DFT results

gaseous SiHFI2 (name: fluorodiiodosilane) was studied in ωB97X-D3(BJ), where its ∠I–Si–I equals 111 °.